compound & symmetry & system & method & remark & result \\
\hline
MoTa$_{3}$(1 0 0) surface & No. 11 & t$_{film}$ = 10.6 Å & r²SCAN & - & vacuum work function 3.90 eV \\
GaRb$_{4}$I$_{5}$(1 0 0) surface & No. 79 & t$_{film}$ = 5.6 Å & r²SCAN & - & γ$_{surf}$ 0.13 J/m2 \\
rutile-type iridium oxide & - & Cr dopant on an Ir site, substitution level 1/8 & HSEsol & doubtful & net spin magnetization integrated over the cell 0.927 μ_B; maximum site-projected spin moment 0.739 μ_B \\
SnI$_{2}$O$_{6}$F$_{2}$ & No. 4 & neutral vacant I site (site 2 of 2), 44 atoms per supercell, pure elements as reference & SOGGA & doubtful: it includes the strain energy of another functional's geometry & energy of formation 3.88 eV \\
RhTa$_{2}$Ti$_{8}$ & No. 2 & - & HSE03 & - & DOS near E$_{F}$ (about ±0.4 eV) 0.923 states/eV per atom \\
SnNi$_{7}$ & No. 225 & Pt dopant on a Ni site (next to 12 Ni), substitution level 1/28 & MVS & - & DOS near E$_{F}$ (about ±0.4 eV) 1.093 states/eV per atom; spin polarisation of the electronic states near the Fermi level -68.30 %; maximum site-projected spin moment 0.815 μ_B \\
Pb$_{4}$SrSe$_{4}$S & No. 71 & - & r²SCAN & - & V/N 29.2 Å³/atom \\
gamma-indium monoselenide & - & W dopant on an In site (site 2 of 2), substitution level 1/14 & rVV10 & doubtful: the moment doesn't fit the electron count, so bands are partly filled on this k-mesh & calculated energy gap between occupied and unoccupied states 0.000 eV \\
Ta2W3Si10 & C2/m & (100) surface, 12.5 Å film & r²SCAN+rVV10 & - & vacuum work function 4.70 eV \\
PdLaGe$_{2}$Si & No. 107 & - & PBEsol & - & V/N 19.1 Å³/atom \\
Al$_{4}$Ni$_{5}$Zr & No. 123 & - & PBEsol & - & V/N 12.5 Å³/atom \\
Sn$_{2}$Rh & No. 140 & - & SG4 & - & DOS near E$_{F}$ (about ±0.4 eV) 0.388 states/eV per atom \\
FeCr$_{4}$Nb$_{5}$(1 1 0) surface & No. 123 & t$_{film}$ = 8.6 Å & HSE06 & - & magnetization M 0.77 μB/atom \\
Ge$_{9}$Si & No. 82 & Sn dopant on a Si site, substitution level 1/4 & PBEsol+D3(BJ) & - & calculated largest E$_{g}$ near the Fermi energy 0.231 eV; calculated energy gap between occupied and unoccupied states 0.231 eV \\
Si$_{4}$CSn$_{3}$ & No. 115 & - & PBEsol & - & DOS near E$_{F}$ (about ±0.4 eV) 0.280 states/eV per atom \\
ZnTlLiSe$_{2}$(0 1 0) surface & No. 12 & t$_{film}$ = 8.3 Å & HSE12+SOC & - & EA 2.82 eV \\
NiFe & I41/amd & (001) surface, 12.4 Å film & PBEsol+DMFT & - & largest long-lived d-shell local moment in the paramagnetic state 2.773 μ_B; largest instantaneous d-shell magnetic moment 2.904 μ_B \\
T′-La2CuO4 & I4/mmm & W substituting for La, 1 in 10 & HSE06 & - & substitutional energy 4.40 eV \\
CuRh$_{4}$Sr$_{2}$Sb$_{3}$ & No. 115 & neutral vacant Sr site, 30-atom supercell & vdW-DF3-opt1 & - & DOS near E$_{F}$ (about ±0.4 eV) 0.665 states/eV per atom \\
InAu$_{2}$(1 0 1) surface & No. 140 & t$_{film}$ = 6.8 Å & HSE06 & - & calculated energy band gap 0.00 eV \\
Mg3HfTi2Pd6 & Cmmm & - & r²SCAN-L & doubtful: the cell and its end members may not have kept one structure & mixing energy relative to MgHfPd$_{2}$ and MgTiPd$_{2}$ in the P4/mmm structure 0.972 meV/atom \\
Mo$_{5}$Ta$_{2}$C$_{3}$N$_{4}$ & No. 187 & B dopant on a C site (next to 3 Mo and 3 Ta), 11.1% B-doped & HSE03 & - & DOS near E$_{F}$ (about ±0.4 eV) 0.363 states/eV per atom \\
Al$_{2}$WTi$_{4}$C$_{3}$ & No. 160 & neutral vacant Ti site (site 1 of 4), 40-atom supercell & PBEsol & - & DOS near E$_{F}$ (about ±0.4 eV) 0.364 states/eV per atom \\
Ti$_{2}$CaO$_{4}$ & No. 63 & Zr dopant on a Ti site, substitution level 1/12 & r²SCAN+rVV10 & - & DOS near E$_{F}$ (about ±0.4 eV) 0.409 states/eV per atom \\
ZrHfCTe & No. 164 & W dopant on a Hf site, substitution level 1/8 & r²SCAN & - & DOS near E$_{F}$ (about ±0.4 eV) 0.278 states/eV per atom \\
Zn$_{2}$Mg$_{2}$S$_{3}$Se & No. 6 & neutral vacant Mg site (next to 4 S), 32-atom supercell & revPBE0 & - & calculated largest E$_{g}$ near the Fermi energy 3.184 eV; calculated energy gap between occupied and unoccupied states 0.659 eV; net spin magnetization integrated over the cell 2 μ_B; maximum site-projected spin moment 0.468 μ_B \\
Al$_{2}$Rh$_{2}$Ca & No. 129 & - & TASK & - & DOS near E$_{F}$ (about ±0.2 eV) 0.315 states/eV per atom \\
Ca3Pd9B2Ge & P-3 & Cd substituting for Ca (12-fold site), 1 in 9 & HSE03 & - & DOS near E$_{F}$ (about ±0.4 eV) 0.294 states/eV per atom \\
MgCa$_{2}$Sr$_{2}$(1 1 0) surface & No. 139 & t$_{film}$ = 14.7 Å & MACE-MPA-0 (machine-learned potential) & - & γ$_{surf}$ 0.38 J/m2 \\
MgAg5Ga6 & C2/m & (010) surface, 8.8 Å film & LDA & - & vacuum work function 4.55 eV \\
MgYPdAu & - & (110) film, about 12 Å thick & r²SCAN & - & calculated energy band gap 0.00 eV \\
Al$_{2}$Ta$_{4}$CN & No. 164 & neutral interstitial N, 32 atoms per supercell, pure elements as reference & r²SCAN-L & doubtful: it includes the strain energy of another functional's geometry & energy of formation -1.42 eV \\